Simulation summary

Formula & Space group & System & Method & Remark & Result \\
\hline
SnPbCs$_{2}$Br$_{6}$ & P4/mmm & biaxially strained by +2.4% in the (110) plane, cell otherwise fixed & PBE0 & - & calculated electronic band gap 2.6 eV \\
WNbS$_{2}$Se$_{2}$ & P$\bar{6}$m2 & biaxially strained by +2% in the (0001) plane, cell otherwise fixed & PBE+D3(BJ) & - & D(E) averaged from about 0.2 eV below to about 0.2 eV above E$_{F}$ 0.515 states/eV per atom; ΔE vs. the undeformed cell 10.80 meV atom⁻¹; mean in-plane normal stress in the tension-positive convention 4.490 GPa \\
BiSnSbTe$_{4}$ & R3m & - & hybrid DFT (HSE06) & - & calculated min. direct gap 0.571 eV \\
beta-ZrNCl & - & -4.5% equibiaxial strain in (0001) & PET-OMat-S+D3(BJ) (machine-learned potential) & - & ΔE vs. the undeformed cell 60.10 meV atom⁻¹; mean in-plane normal stress in the tension-positive convention -13.39 GPa \\
GaCo$_{2}$LiO$_{4}$ & C2/m & +1% equibiaxial strain in (001) & DFT (r2SCAN) & doubtful & D(E) averaged from about 0.2 eV below to about 0.2 eV above E$_{F}$ 0.052 states/eV per atom \\
Rh$_{5}$B$_{4}$ & P6$_{3}$/mmc & -1.5% [11$\bar{2}$0] uniaxial strain, lateral dimensions fixed & DFT (r2SCAN) & doubtful & D(E) averaged from about 0.4 eV below to about 0.4 eV above E$_{F}$ 0.307 states/eV per atom \\
SnCuO$_{2}$ & P4mm & - & PBE+D3(BJ) & - & formation energy from the elements -0.8 eV atom⁻¹ \\
ZrHfSrEuO$_{6}$ & F$\bar{4}$3m & - & DFT (r2SCAN) & - & volume 14 Å³ per atom \\
AuSbS$_{2}$ & C2/c & - & DFT-PBE & - & formation energy from the elements -0.2 eV atom⁻¹ \\
ScNaTe$_{2}$ & I4/mcm & - & DFT-PBE & - & volume 32 Å³ per atom \\
Cd6S2SeTe3 & Cm & - & Stillinger-Weber (force field) & - & B$_{0}$ 49 GPa \\
CoIrRuNb & Pmmm & - & DFT (LDA) & - & calculated electronic band gap 0.0 eV \\
weberite GaNiNa$_{2}$F$_{7}$ & - & - & DFT (r2SCAN) & - & net spin moment 0.0 Bohr magnetons per atom \\
TiBi$_{2}$PbO$_{6}$ & R3 & +2% equibiaxial strain in (0001) & DFT-PBEsol & without LO-TO splitting & top zone-centre optical mode 585 1/cm \\
cubic ZrSrO$_{3}$ & Pm$\bar{3}$m & - & GW (G₀W₀@PBE) & - & calculated electronic band gap 4.8 eV \\
Sb$_{2}$Te$_{3}$ & C2/c & - & SevenNet-l3i5 (machine-learned potential) & doubtful: it includes the strain energy of another functional's geometry & relative energy E$_{rel}$ (reference: Pnma structure) 85.80 meV atom⁻¹ \\